Simulation summary

compound & symmetry & system & functional & remark & result \\
\hline
PtAgCuAl & Pmmm & - & rev-vdW-DF2 & - & density of states within about 0.2 eV of the Fermi level 0.376 states/eV per atom; mean Fermi velocity 7.058 10⁵ m/s \\
In2Al3N3P2 & R3m & - & HSE06 hybrid DFT & - & density of states within about 0.2 eV of the Fermi level 0.054 states/eV per atom \\
SmMn2Sn2 & I4/mmm & on the lattice of SmMn2Ge2 & PBEsol+U & - & density of states within about 0.2 eV of the Fermi level 0.630 states/eV per atom; spin polarisation near the Fermi level -14.82 %; largest spin moment on one atom 4.944 μB \\
Ni3AgCuGa3 & Pmm2 & -1.5% biaxial strain parallel to (100) & r2SCAN meta-GGA & - & density of states within about 0.2 eV of the Fermi level 0.453 states/eV per atom; energy relative to the unstrained cell 3.545 meV/atom; mean in-plane stress, positive in tension -3.010 GPa \\
FeB-type MnB & - & -0.75% axial strain in the [010] direction & optPBE-vdW & - & density of states within about 0.2 eV of the Fermi level 0.617 states/eV per atom; spin polarisation near the Fermi level 31.89 %; largest spin moment on one atom 1.819 μB \\
TiVCr & Imma & - & HSEsol & - & density of states within about 0.2 eV of the Fermi level 0.575 states/eV per atom \\
SrNiPb2 & Cmcm & - & r2SCAN meta-GGA & - & density of states within about 0.2 eV of the Fermi level 0.581 states/eV per atom \\
PdIn5 & P4/mmm & -1.5% axial strain in the [110] direction & optB88-vdW & - & density of states within about 0.2 eV of the Fermi level 0.386 states/eV per atom \\
Pt5CuP & P4/mmm & -1.2% axial strain in the [100] direction & GGA-PBEsol & - & density of states within about 0.2 eV of the Fermi level 0.768 states/eV per atom; energy relative to the unstrained cell 1.040 meV/atom; uniaxial stress, positive in tension -1.757 GPa \\
UCo5Si3 & P4/mmm & +2.25% biaxial strain in (001), no Poisson relaxation & HSE06 hybrid DFT & doubtful: a control may not isolate what it is meant to, or may not be quite as described & density of states within about 0.2 eV of the Fermi level 0.350 states/eV per atom; largest spin moment on one atom 2.103 μB \\
NiTlTe & C2/m & at the lattice parameters of NiTlSe & OFR2 & - & density of states within about 0.2 eV of the Fermi level 0.355 states/eV per atom \\
Mn2FeAs & F-43m & +0.5% axial strain in the [111] direction & r2SCAN meta-GGA & doubtful & density of states within about 0.2 eV of the Fermi level 0.429 states/eV per atom; mean Fermi velocity 2.758 10⁵ m/s; spin polarisation near the Fermi level 97.37 %; largest spin moment on one atom 3.016 μB \\